interstitial N at the (112)[1-10] symmetric tilt grain boundary in θ-CuAl2, one solute atom per 0.83 nm² by DFT (r2SCAN) (remark: not checked against measurements; it's nearly two separate defects in one place) → segregation energy from an interstitial site in bulk CuAl2 (negative if bound) (most stable site) -0.07 eV
P diffusion along the Cu(111)/Si-terminated 3C-SiC(111) coincidence interface, 13:9 supercell match, relative rotation 13.9°, with the strain (-1.4% and -1.4%) applied to SiC by DFT (PBEsol) (remark: the same calculation in r2SCAN missed its lab check; an idealized interface) → migration barrier of the pair of substitutional P and a vacancy on Cu sites (along [-101]) 1.34 eV, migration barrier of the pair of substitutional P and a vacancy on Cu sites (along [1-21]) 1.34 eV
amorphous SiO2 surface model (OH coverage = 4.1 nm⁻²), band of the Si-O stretch of OH bonded to Si (the lower in wavenumber of 2 such; one mode per cell) at the reacting site after the step O-H* + O-Hf(OH)3* → (O)2Hf(OH)2* + H2O (earlier: HfCl4 binds at O-H and loses Cl as HCl, then H2O replaces the grafted group's Cl with OH, releasing HCl (three times)), 1.5 nm² per periodic cell by DFT (PBEsol) (remark: one small patch, and a learned potential made the glass; the product may have lower forms) → mean length of the stretching bonds 1.601 Å
short-circuited Au(001)/PbTiO3(001)/Au(001) capacitor with a tetragonal P4mm film, 16 cation planes thick, ending in TiO2 below and PbO above, fcc Au strained to fit the film, abrupt single-domain model, polarized toward the top interface, at the interface that the polarization points away from by r2SCAN+rVV10 (remark: not checked against measurements; the electrode is strained by up to 5.7%) → distance from the film's outermost cations to the electrode's first plane 2.56 Å, buckling of the electrode's first plane 0.00 Å, Bader charge of the nearer half of the electrode 1.70 e/nm², mean Bader charge of the film's outermost O -1.15 e, greatest height of the film's O beyond its outermost cations 0.31 Å